First-principles data

Within DD-RSH-CAM, a Zn<sub>i</sub> center in zinc-blende GeSi (F-43m) (remark: a lower state may be missing; a charge may not be stable; this method missed its lab check) is found to have a transition level above valence band (+2/+1) of 0.18 eV and a transition level below conduction band (+2/+1) of 0.83 eV.
dissociative electron capture by Se(SiH<sub>3</sub>) in the gas phase to form Se⁻ and SiH<sub>3</sub> was studied in ωB97M-V//ωB97X-D3(BJ) (remark: not checked against measurements), where its thermochemical threshold energy at 0 K equals 1.21 eV.
The reaction O-H* + MoCl5 → O-MoCl4* + HCl at a full inhibitor layer of bis(dimethylamino)dimethylsilane (bound by SiMe2(NMe2)2 + H* → SiC4H12N* + C2H7N; 1.4 per nm²) on Cu<sub>2</sub>O(100) model of the Cu native oxide, with 5.6 bridging OH sites per nm² (1.43 nm² cell, gas at 10 Pa) was studied in transition-state theory on HSE06-D3(BJ)//r²SCAN+rVV10 (remark: not checked against measurements; an unconfirmed saddle; its electronic state is in doubt; with estimated vibrations), where its Arrhenius activation energy of the reaction from the adsorbed state (400 °C) equals 0.91 eV, its log10 of the rate constant of the reaction from the adsorbed state in s⁻¹ (400 °C) equals 6.4, its log10 of the reverse rate constant in s⁻¹ (400 °C) equals 7.0 and its log10 of the reaction probability per collision (400 °C) equals 0.0.
the gas-phase dissociative ionization e⁻ + GaH2(OiPr) → GaH(OiPr)⁺ + H + 2 e⁻ was studied in r²SCAN-D4//ωB97X-D3(BJ) (remark: not checked against measurements), where its thermochemical threshold energy at 0 K equals 10.12 eV.